Calculated properties

Compound & Symmetry & Case & Functional & Remark & Result \\
\hline
an extra Be atom in amorphous Ru37Ta37N26 & - & relaxed from the largest voids, mean over sites & r²SCAN & not checked against measurements; a learned potential made the glass & solution energy (against bulk Be) -0.27 eV \\
molybdenum phosphide MoP & P$\bar{6}$m2 & B bound to the Mo vacancy, B next to 3 P and 3 Mo, including the vacancy's formation, B taken from B2H6 with release of H2, removed Mo referred to the pure element & RPBE on rescaled r²SCAN geometries & not checked against measurements & solution energy (without zero-point energy) 3.83 eV; solution energy (with zero-point energy from r2SCAN) 3.50 eV \\
In_i in amorphous HfO$_2$ & - & charge +1, Fermi level at mid-gap, mean over cells' lowest sites & r²SCAN+rVV10 on r²SCAN geometries & not checked against measurements; a learned potential made the glass & solution energy (against bulk In) 0.74 eV; solution energy (against a free In atom) -1.90 eV \\
tantalum nitride Ta$_4$N$_3$ & I4/mmm & Pt at an interstitial site, vacancy-ordered rock-salt structure & RPBE on r²SCAN geometries & not checked against measurements & solution energy (against bulk Pt) 4.40 eV \\
an extra Rh atom in amorphous Si2N2O & - & charge 0, mean over cells' lowest sites & r²SCAN+rVV10 on r²SCAN geometries & not checked against measurements; a learned potential made the glass; the guest binds to a flaw of the glass in some cells & solution energy (against bulk Rh) 1.85 eV; solution energy (against a free Rh atom) -3.94 eV \\
extra Rh atom in amorphous SiOₓ with x = 1.75 & - & charge +1, Fermi level at mid-gap, mean over cells' lowest sites & DD-PBE0 on r²SCAN geometries & not checked against measurements; the glass is a bond-switching model & solution energy (against a free Rh atom) -1.58 eV \\
tantalum nitride TaN & P$\bar{6}$2m & Bi atom occupying a Ta lattice site, the lowest of the inequivalent sites & optB86b-vdW on r²SCAN geometries & not checked against measurements; may not be converged with the cell's size & solution energy (against bulk Bi and bulk Ta) 5.08 eV \\
WO$_3$ with an amorphous structure & - & one H2 molecule, at one cell's lowest site, centred 2.74 Å from the nearest atom of the undisturbed glass, closest contact H to O 2.68 Å & r²SCAN+rVV10 & not checked against measurements; a learned potential made the glass; its cells are open ones, with large voids & solution energy (from the free gas, negative if bound) -0.16 eV; zero-point correction to the solution energy 0.07 eV \\
V interstitial in a-Si$_3$N$_4$ & - & charge +4, Fermi level at mid-gap, mean over cells' lowest sites & PBEsol on r²SCAN geometries & not checked against measurements; a learned potential made the glass; charge or spin leaves the guest in some cells; the guest binds to a flaw of the glass in some cells; this method may prefer other sites & solution energy (against bulk V) 4.54 eV; solution energy (against a free V atom) -1.43 eV \\
titanium aluminum nitride Ti$_2$AlN & P6$_3$/mmc & Sb atom occupying a Ti lattice site & r²SCAN & not checked against measurements & solution energy (against bulk Sb and bulk Ti) 4.16 eV \\
Pt-Al compound PtAl$_2$ & Fm$\bar{3}$m & Pd atom occupying an Al lattice site & r²SCAN & not checked against measurements & solution energy (against bulk Pd and bulk Al) 1.07 eV \\
GeO$_2$ with an amorphous structure & - & one N2 molecule, at one cell's lowest site, centred 2.77 Å from the nearest atom of the undisturbed glass, closest contact N to O 2.85 Å & r²SCAN on r²SCAN+rVV10 geometries & not checked against measurements; a learned potential made the glass & solution energy (from the free gas, negative if bound) 0.01 eV \\
niobium boride NbB$_2$ & P6/mmm & Be atom occupying a Nb lattice site & PBEsol on r²SCAN geometries & not checked against measurements & solution energy (against bulk Be and bulk Nb) 2.59 eV \\
an extra Zn atom in amorphous Cu50Zr50 & - & relaxed from the largest voids, mean over sites & r²SCAN & not checked against measurements; a learned potential made the glass & solution energy (against bulk Zn) -0.08 eV \\
vanadium nitride V$_2$N & P$\bar{3}$1m & O at an interstitial site, most stable site, O taken from O2 gas & RPBE on rescaled r²SCAN geometries & not checked against measurements & solution energy (without zero-point energy) -1.64 eV; solution energy (with zero-point energy from r2SCAN) -1.60 eV \\
TiB2 & P6/mmm & In on B's site & PBEsol on r²SCAN geometries & not checked against measurements; may not be converged with the cell's size & solution energy (against bulk In and bulk B) 8.58 eV \\
Ti3SiC2 & P63/mmc & Ga on C's site & r²SCAN & not checked against measurements & solution energy (against bulk Ga and diamond) 4.64 eV \\
molybdenum carbide Mo$_2$C & Pbcn & Bi atom occupying a Mo lattice site, rich limits set by the pure elements or spontaneous vacancies, ignoring other compounds & r²SCAN & not checked against measurements & solution energy (Mo-rich, Bi from bulk Bi) 5.42 eV; solution energy (C-rich, Bi from bulk Bi) 5.17 eV \\
additional iridium atom in an a-C:H matrix with 36 atomic percent hydrogen & - & charge -1, Fermi level at mid-gap, mean over cells' lowest sites & DD-PBE0 on r²SCAN geometries & not checked against measurements; the glass is a bond-switching model & solution energy (against a free Ir atom) -4.07 eV \\
titanium aluminum nitride TiAlN$_2$ & I4$_1$/amd & B bound to the Ti vacancy, B next to 3 N, one Al atom moved from its own site to a site of Ti, including the vacancy's formation, B taken from B2H6 with release of H2, removed Ti referred to the pure element & r²SCAN & not checked against measurements & solution energy (without zero-point energy) 4.12 eV; solution energy (with zero-point energy) 3.82 eV \\
titanium silicide Ti$_5$Si$_3$ & P6$_3$/mcm & F bound to the Si vacancy, F next to 3 Ti, including the vacancy's formation, F taken from HF with release of H2, removed Si referred to the pure element & RPBE on rescaled r²SCAN geometries & not checked against measurements & solution energy (without zero-point energy) 2.76 eV; solution energy (with zero-point energy from r2SCAN) 2.69 eV \\
Ta2N & P-31m & C trapped at a vacancy of N, the lowest of the inequivalent N sites, C next to 6 Ta, including the vacancy's formation, C taken from diamond, removed N referred to the pure element & RPBE on rescaled r²SCAN geometries & not checked against measurements & solution energy (without zero-point energy) 0.25 eV \\
amorphous silicon oxycarbide with 9% C and without H, containing one interstitial Rh atom & - & charge +3, Fermi level at mid-gap, mean over cells' lowest sites & DD-PBE0 on r²SCAN geometries & not checked against measurements; the glass is a bond-switching model; this method may prefer other sites & solution energy (against a free Rh atom) 3.94 eV \\
Pd2Si & P-62m & Na on Pd's site, the lowest of the inequivalent sites & r²SCAN & not checked against measurements & solution energy (against bulk Na and bulk Pd) 0.89 eV \\